Computed values

compound & system & method & remark & transition level above valence band of In0.5Ga0.5As (+1/0) [eV] \\
\hline
an O vacancy with added Cl near the interface of Al2O3 on As-terminated In0.5Ga0.5As(001) & 1.0 Å into the amorphous Al2O3 from interface 1, the upper As-terminated (001) face of In0.5Ga0.5As against Al2O3 & r2SCAN & one site in one model; one charge is only metastable; the glass itself may hold the carrier; the same calculation in HSE06 missed its lab check & 0.62 \\